Calculated properties

Crystal; Case; Theory; Remark; Adsorption energy E_ads (negative = exothermic) [eV]
pyridine adsorbed on bare monoclinic HfO2(-111); molecularly adsorbed at 0.76 per nm²; HSE06-D3//r2SCAN+rVV10; -; -1.56
HfCl4 adsorbed on bare Ru(0001); coverage 0.99 per nm², intact; r2SCAN+rVV10; this method missed its lab check; -2.91
AlCl3 on a-Si3N4 with 4.3 F and 4.3 NH per nm²; molecularly adsorbed at 0.86 per nm²; RPA+rSE@PBEsol//r2SCAN+rVV10; "not checked against measurements; one small patch, and a learned potential made the glass; counts from the monomer, though the vapour can be largely dimers; the surface is metastable, as it has a lower form"; -1.67
CF3 on hydroxylated α-Al2O3(0001) with 15.3 bridging OH per nm²; molecularly adsorbed at 0.73 per nm²; RPBE-D3//r2SCAN+rVV10; not checked against measurements; -0.22